Computed values

| Compound | Symmetry | System | Functional | Result |
|---|---|---|---|---|
| Sn3SiO8 | C2/m | +0.5% biaxial strain in the (001) plane | rigid-ion Morse (force field) | average volume per atom 11.0 Å3/atom |
| cesium oxide (CsO) | P-62m, no. 189 | - | HSE06@PBE | calculated band gap 3.61 eV |
| Mg2Ni3P | R-3m | +1.5% uniaxial strain along [0001] | MACE-MPA-0 (machine-learned potential) | E_strain 1.970 meV atom⁻¹; uniaxial tensile stress (negative in compression) 3.226 GPa |
| ruthenium oxide (RuO2) | P42/mnm, no. 136 | at 9 GPa | LAK | electronic density of states near the Fermi level (within about 0.2 eV) 0.439 states/eV per atom |